We ran PET-OMat-S (machine-learned potential) on Li5Ir6Al (Immm) and found that its average volume per atom is 12 Å^3/atom.
When Mg2TaSe3 (P-3m1) is calculated with r2SCAN-L, the average volume per atom is 19 Å^3/atom.
When RbTaP2O8 (C2/m) is calculated with hybrid DFT (HSE06), the average volume per atom is 16 Å^3/atom.
We ran r2SCAN+rVV10 on Pb2Sb2S3Po2 (P-3m1) and found that its average volume per atom is 29 Å^3/atom.
We ran DFT (PBEsol) on Ta7Co6 (R-3m) (at 6 GPa) and found that its average volume per atom is 14 Å^3/atom.
When Sb3AsSe3 (R-3m) is calculated with rev-vdW-DF2, the average volume per atom is 27 Å^3/atom.
When TiNi5 (C2/m) is calculated with DFT (PBEsol), the average volume per atom is 11 Å^3/atom.
When Ge7C (Pmm2) is calculated with DFT (PBEsol), the average volume per atom is 20 Å^3/atom.